Calculated properties

DFT-r2SCAN run on rhombohedral lanthanum oxide fluoride finished: highest Γ-point phonon frequency without LO–TO splitting = 451 cm^-1, wavenumber of the most intense Raman band in the 120–400 cm⁻¹ region = 372 cm^-1, differential Raman cross-section per unit volume of the most intense peak between 120 and 400 cm⁻¹ = 216.5 10⁻⁹ per cm and steradian, total Raman efficiency S_tot in the 120–400 cm⁻¹ window without LO lines = 353.0 10⁻⁹ per cm and steradian, integrated intensity of the strongest Raman peak between 120 and 400 cm⁻¹ relative to the whole spectrum = 51 %
DFT-r2SCAN run on CaPt5 (#191) finished: highest Γ-point phonon frequency without LO–TO splitting = 230 cm^-1, frequency of the lowest-lying optical mode = 52 cm^-1, in-phase vibration frequency of Ca and its periodic replicas = 139 cm^-1
r²SCAN+rVV10 run on zircon-type ScPO4 (I41/amd) finished: highest Γ-point phonon frequency without LO–TO splitting = 1086 cm^-1, wavenumber of the most intense Raman band in the 120–400 cm⁻¹ region = 339 cm^-1, differential Raman cross-section per unit volume of the most intense peak between 120 and 400 cm⁻¹ = 62.9 10⁻⁹ per cm and steradian, total Raman efficiency S_tot in the 120–400 cm⁻¹ window without LO lines = 113.4 10⁻⁹ per cm and steradian, integrated intensity of the strongest Raman peak between 120 and 400 cm⁻¹ relative to the whole spectrum = 20 %
DFT-r2SCAN run on ZrCuH3 (#63) finished: highest Γ-point phonon frequency without LO–TO splitting = 1339 cm^-1, frequency of the lowest-lying optical mode = 128 cm^-1, in-phase vibration frequency of H and its periodic replicas = 1018 cm^-1
r²SCAN+rVV10 run on Cs2SiH2Cl4 (#139) finished: highest Γ-point phonon frequency without LO–TO splitting = 2210 cm^-1, wavenumber of the most intense Raman band in the 120–400 cm⁻¹ region = 249 cm^-1, differential Raman cross-section per unit volume of the most intense peak between 120 and 400 cm⁻¹ = 56.2 10⁻⁹ per cm and steradian, total Raman efficiency S_tot in the 120–400 cm⁻¹ window without LO lines = 84.7 10⁻⁹ per cm and steradian, integrated intensity of the strongest Raman peak between 120 and 400 cm⁻¹ relative to the whole spectrum = 25 %
r²SCAN+rVV10 run on BaTeCl6 (#148) finished: highest Γ-point phonon frequency without LO–TO splitting = 290 cm^-1, wavenumber of the most intense Raman band in the 120–400 cm⁻¹ region = 150 cm^-1, differential Raman cross-section per unit volume of the most intense peak between 120 and 400 cm⁻¹ = 669.0 10⁻⁹ per cm and steradian, total Raman efficiency S_tot in the 120–400 cm⁻¹ window without LO lines = 1894.0 10⁻⁹ per cm and steradian, integrated intensity of the strongest Raman peak between 120 and 400 cm⁻¹ relative to the whole spectrum = 33 %
DFT-r2SCAN run on FeN (iron mononitride) (#216) finished: highest Γ-point phonon frequency without LO–TO splitting = 527 cm^-1, frequency of the lowest-lying optical mode = 527 cm^-1, phonon ω_rms = 372 cm^-1
DFT-r2SCAN run on KBaAlF6 (P3m1) finished: highest Γ-point phonon frequency without LO–TO splitting = 582 cm^-1, frequency of the most intense IR-active mode = 582 cm^-1, strength of the most intense infrared absorption line normalised to the summed strength of all lines = 40 %, maximum IR mode intensity = 936 km/mol per formula unit, total IR intensity per unit volume = 19.17 km/mol per Å³
DFT-r2SCAN run on KThNbO5 (#129) finished: highest Γ-point phonon frequency without LO–TO splitting = 841 cm^-1, wavenumber of the most intense Raman band in the 120–400 cm⁻¹ region = 214 cm^-1, differential Raman cross-section per unit volume of the most intense peak between 120 and 400 cm⁻¹ = 54.2 10⁻⁹ per cm and steradian, total Raman efficiency S_tot in the 120–400 cm⁻¹ window without LO lines = 124.5 10⁻⁹ per cm and steradian, integrated intensity of the strongest Raman peak between 120 and 400 cm⁻¹ relative to the whole spectrum = 11 %
DFT-r2SCAN run on KCl3·2H2O (#2) finished: highest Γ-point phonon frequency without LO–TO splitting = 3772 cm^-1, wavenumber of the most intense Raman band in the 120–400 cm⁻¹ region = 261 cm^-1, differential Raman cross-section per unit volume of the most intense peak between 120 and 400 cm⁻¹ = 10288.6 10⁻⁹ per cm and steradian, total Raman efficiency S_tot in the 120–400 cm⁻¹ window without LO lines = 10464.7 10⁻⁹ per cm and steradian, integrated intensity of the strongest Raman peak between 120 and 400 cm⁻¹ relative to the whole spectrum = 75 %
DFT-r2SCAN run on tetragonal strontium tin oxide, window: 50 200 finished: highest Γ-point phonon frequency without LO–TO splitting = 772 cm^-1
r²SCAN+rVV10 run on HgCl (I4/mmm) finished: highest Γ-point phonon frequency without LO–TO splitting = 266 cm^-1, wavenumber of the most intense Raman band in the 120–400 cm⁻¹ region = 161 cm^-1, differential Raman cross-section per unit volume of the most intense peak between 120 and 400 cm⁻¹ = 2278.4 10⁻⁹ per cm and steradian, total Raman efficiency S_tot in the 120–400 cm⁻¹ window without LO lines = 3917.4 10⁻⁹ per cm and steradian, integrated intensity of the strongest Raman peak between 120 and 400 cm⁻¹ relative to the whole spectrum = 58 %; vs experiment: highest zone-centre phonon 270 cm⁻¹ (A1g symmetric Hg-Cl stretch, Raman)
DFT-r2SCAN run on LaMgZn2 (#225) finished: highest Γ-point phonon frequency without LO–TO splitting = 195 cm^-1, frequency of the lowest-lying optical mode = 108 cm^-1, in-phase vibration frequency of La and its periodic replicas = 119 cm^-1
DFT-r2SCAN run on TlAgTe2 (#119) finished: highest Γ-point phonon frequency without LO–TO splitting = 177 cm^-1, frequency of the lowest-lying optical mode = -41 cm^-1
r²SCAN+rVV10 run on SeO2 (selenium(IV) oxide) (#19) finished: highest Γ-point phonon frequency without LO–TO splitting = 957 cm^-1, wavenumber of the most intense Raman band in the 700–1400 cm⁻¹ region = 899 cm^-1, differential Raman cross-section per unit volume of the most intense peak between 700 and 1400 cm⁻¹ = 919.4 10⁻⁹ per cm and steradian, total Raman efficiency S_tot in the 700–1400 cm⁻¹ window without LO lines = 982.2 10⁻⁹ per cm and steradian, integrated intensity of the strongest Raman peak between 700 and 1400 cm⁻¹ relative to the whole spectrum = 28 %
r²SCAN+rVV10 run on KSnClF2 (#11) finished: highest Γ-point phonon frequency without LO–TO splitting = 502 cm^-1, wavenumber of the most intense Raman band in the 120–400 cm⁻¹ region = 150 cm^-1, differential Raman cross-section per unit volume of the most intense peak between 120 and 400 cm⁻¹ = 127.3 10⁻⁹ per cm and steradian, total Raman efficiency S_tot in the 120–400 cm⁻¹ window without LO lines = 192.0 10⁻⁹ per cm and steradian, integrated intensity of the strongest Raman peak between 120 and 400 cm⁻¹ relative to the whole spectrum = 5 %